First-principles data

harmonic transition-state theory on rev-vdW-DF2 run on reaction Cu(P(CH3)3)(acac)* → Cu(CH3C(O)CHC(CH2)O)(P(CH3)3)* + H* on Al/Cu-terminated η2-CuAl(001) (axes b < c < a), acac: acetylacetonate (remark: this method missed its lab check on barriers) finished: 200 °C forward rate constant, log10(k/s⁻¹) = 6.4, 300 °C forward rate constant, log10(k/s⁻¹) = 7.3, 400 °C forward rate constant, log10(k/s⁻¹) = 8.0, log10 γ at 300 °C, γ = reaction probability per gas-surface collision = 0.0
harmonic transition-state theory on RPBE//rev-vdW-DF2 run on transfer of one H atom from adsorbed cyclo[C(CHCH2)CHCHCHCH] to the surface, giving cyclo[C(CHCH2)CCHCHCH]*, on the aluminum-terminated (100) facet of NiAl finished: 200 °C forward rate constant, log10(k/s⁻¹) = -6.3, 300 °C forward rate constant, log10(k/s⁻¹) = -2.9, 400 °C forward rate constant, log10(k/s⁻¹) = -0.5, log10 of the reverse reaction rate per site in s⁻¹ at unit coverages and 300 °C = -1.8
harmonic transition-state theory on r2SCAN+rVV10//rev-vdW-DF2 run on (chd)Ir* + O* -> Ir* + cyclo[CH(O)CHCH2CH2CHCH]* on iridium(100), chd: 1,3-cyclohexadiene (remark: the same calculation in rev-vdW-DF2 missed its lab check on barriers; the saddle is only one stage's, and another may be higher; DFT didn't follow the whole path) finished: log10 of the forward rate constant in s⁻¹ at 200 °C, per site at unit coverages = -11.8, log10 of the forward rate constant in s⁻¹ at 300 °C, per site at unit coverages = -7.7, log10 of the forward rate constant in s⁻¹ at 400 °C, per site at unit coverages = -4.8, log10 of the reverse reaction rate per site in s⁻¹ at unit coverages and 300 °C = -3.2
harmonic transition-state theory on RPBE//rev-vdW-DF2 run on dissociation of adsorbed MoI4 into adsorbed MoI3 and I on H-precovered Mo(110) (10.7 H atoms per nm²), surface cell area 1.12 nm² (remark: it may split as it lands; the barrier may be too high, as the path starts above the reactants' lowest state; may be too fast, as any rise to the separated fragments isn't counted) finished: 200 °C forward rate constant, log10(k/s⁻¹) = 5.2, 300 °C forward rate constant, log10(k/s⁻¹) = 6.4, 400 °C forward rate constant, log10(k/s⁻¹) = 7.3
harmonic transition-state theory on optB88-vdW//rev-vdW-DF2 run on dissociation of SiH3CH3* into SiH2CH3* and H* on the Si-terminated (112) surface of tetragonal MoSi2 precovered with 16.9 Si/nm², surface cell area 1.24 nm² (remark: the same calculation in rev-vdW-DF2 missed its lab check on clean surfaces' barriers; the surface itself rearranges; the layer rearranges into a lower form than its reference; the layer has a lower arrangement that the search missed; counts from the reactant's rearranged layer) finished: 200 °C forward rate constant, log10(k/s⁻¹) = 8.7, 300 °C forward rate constant, log10(k/s⁻¹) = 9.3, 400 °C forward rate constant, log10(k/s⁻¹) = 9.6
harmonic transition-state theory on optB88-vdW//rev-vdW-DF2 run on the reaction Al(CH3CH(CH2)CH3)3* → Al(CH3CH(CH2)CH3)2* + CH3CH(CH2)CH3* on Al-terminated θ-CuAl2(001) precovered with 2.7 (Cp) per nm², 1.83 nm² cell (remark: the same calculation in rev-vdW-DF2 missed its lab check on clean surfaces' barriers; the barrier may be too high, as the path starts above the reactants' lowest state; a lower path, on which other bonds change too, may exist; may be too fast, as any rise to the separated fragments isn't counted) finished: 200 °C forward rate constant, log10(k/s⁻¹) = -4.6, 300 °C forward rate constant, log10(k/s⁻¹) = -1.6, 400 °C forward rate constant, log10(k/s⁻¹) = 0.5, log10 of the reactive sticking coefficient at 300 °C, neglecting site blocking by the layer = -8.2
harmonic transition-state theory on RPBE//rev-vdW-DF2 run on cyclo[CH(SiCl3)CHCHCHCH]* -> (C5H5)* + SiCl3* on Si-terminated ZrSi2(021), cell axes c < a < b finished: 200 °C forward rate constant, log10(k/s⁻¹) = -4.6, 300 °C forward rate constant, log10(k/s⁻¹) = -1.3, 400 °C forward rate constant, log10(k/s⁻¹) = 1.1, log10 of the reverse reaction rate per site in s⁻¹ at unit coverages and 300 °C = -5.8, log10 γ at 300 °C, γ = reaction probability per gas-surface collision = -21.0
harmonic transition-state theory on optB88-vdW//rev-vdW-DF2 run on reaction ScCp2* → Sc(cyclo[CCHCHCHCH])(Cp)* + H* on Sc/Si-terminated ScSi(010) (axes c < a < b) (remark: the same calculation in rev-vdW-DF2 missed its lab check on barriers) finished: 200 °C forward rate constant, log10(k/s⁻¹) = 6.8, 300 °C forward rate constant, log10(k/s⁻¹) = 7.9, 400 °C forward rate constant, log10(k/s⁻¹) = 8.7, log10 of the reverse reaction rate per site in s⁻¹ at unit coverages and 300 °C = 4.1
harmonic transition-state theory on rev-vdW-DF2 run on the reaction CH3O* → CH3* + O* on Co/Si-terminated CoSi2(110) (remark: this method missed its lab check on barriers) finished: 200 °C forward rate constant, log10(k/s⁻¹) = 1.4, 300 °C forward rate constant, log10(k/s⁻¹) = 3.6, 400 °C forward rate constant, log10(k/s⁻¹) = 5.3, log10 of the reverse reaction rate per site in s⁻¹ at unit coverages and 300 °C = -4.7
harmonic transition-state theory on rev-vdW-DF2 run on HCl* dissociation step to Cl* + H* on RhAl(110), Al/Rh termination, 8.9 O per nm² precoverage, surface cell area 1.01 nm² (remark: this method missed its lab check on clean surfaces' barriers; the surface itself rearranges; an adsorbed state may be short-lived; only a state on top of the layer, and a chemisorbed one may have been missed; the saddle has no imaginary mode on a rigid slab; may include a further rebuilding of the surface) finished: 200 °C forward rate constant, log10(k/s⁻¹) = 11.9, 300 °C forward rate constant, log10(k/s⁻¹) = 11.9, 400 °C forward rate constant, log10(k/s⁻¹) = 11.9
harmonic transition-state theory on rev-vdW-DF2 run on reaction Ta(N(CH3)2)2* → Ta(N(CH3)2)* + N(CH3)2* on Al-terminated Al3Ta(110) precovered with 17.2 Al per nm², surface cell area 1.4 nm² (remark: this method missed its lab check on clean surfaces' barriers; a lower path, on which other bonds change too, may exist) finished: 200 °C forward rate constant, log10(k/s⁻¹) = 3.9, 300 °C forward rate constant, log10(k/s⁻¹) = 5.5, 400 °C forward rate constant, log10(k/s⁻¹) = 6.7
harmonic transition-state theory on r2SCAN+rVV10//rev-vdW-DF2 run on surface reaction Si2Cl6* → SiCl2SiCl3* + Cl* on silicon-terminated C54-TiSi2(111) precovered with 8.8 chlorine atoms/nm², surface cell area 1.36 nm² (remark: the same calculation in rev-vdW-DF2 missed its lab check on clean surfaces' barriers; the surface itself rearranges; the layer rearranges into a lower form than its reference; the layer has a lower arrangement that the search missed; counts from the reactant's rearranged layer; the search may have missed a lower arrangement of the layer; may include a further rebuilding of the surface; may be too fast, as any rise to the separated fragments isn't counted) finished: 200 °C forward rate constant, log10(k/s⁻¹) = -10.5, 300 °C forward rate constant, log10(k/s⁻¹) = -6.5, 400 °C forward rate constant, log10(k/s⁻¹) = -3.7
harmonic transition-state theory on RPBE//rev-vdW-DF2 run on reaction Rh(acac)(cod)* + O* → Rh(cyclo[CCH2CH2CHCHCH2CH2CH])(acac)* + OH* on Rh(100), acac: acetylacetonate, cod: 1,5-cyclooctadiene finished: log10 of the forward rate constant in s⁻¹ at 200 °C, per site at unit coverages = 7.4, log10 of the forward rate constant in s⁻¹ at 300 °C, per site at unit coverages = 8.3, log10 of the forward rate constant in s⁻¹ at 400 °C, per site at unit coverages = 8.9, log10 of the reverse reaction rate per site in s⁻¹ at unit coverages and 300 °C = 3.8
harmonic transition-state theory on RPBE//rev-vdW-DF2 run on the reaction Ti(N(CH3)2)3(Cp)* → Ti(CH3NCH2)(N(CH3)2)2(Cp)* + H* on Si-terminated TiSi(210) (axes b < c < a) (remark: the barrier may be too low, as DFT didn't follow the whole path; the reactant is unbound in this method, so this means little) finished: 200 °C forward rate constant, log10(k/s⁻¹) = -0.4, 300 °C forward rate constant, log10(k/s⁻¹) = 1.6, 400 °C forward rate constant, log10(k/s⁻¹) = 3.0
harmonic transition-state theory on rev-vdW-DF2 run on reaction Si3H8* → SiH3SiH2* + SiH3* on Si-terminated PtSi(011) (axes b < a < c) precovered with 15.8 Si per nm², surface cell area 1.58 nm² (remark: this method missed its lab check on clean surfaces' barriers; the search may have missed a lower arrangement of the layer) finished: 200 °C forward rate constant, log10(k/s⁻¹) = 1.8, 300 °C forward rate constant, log10(k/s⁻¹) = 3.6, 400 °C forward rate constant, log10(k/s⁻¹) = 4.9, log10 γ at 300 °C, γ = reaction probability per gas-surface collision = -8.2
harmonic transition-state theory on RPBE//rev-vdW-DF2 run on SiH2Cl2* scission to SiH2Cl* + Cl* on Si-terminated IrSi (011) (axis convention b < a < c) precovered by 7.6 Si nm⁻², surface cell area 1.57 nm² (remark: the reactant is unbound in this method, so this means little) finished: 200 °C forward rate constant, log10(k/s⁻¹) = 5.4, 300 °C forward rate constant, log10(k/s⁻¹) = 6.5, 400 °C forward rate constant, log10(k/s⁻¹) = 7.3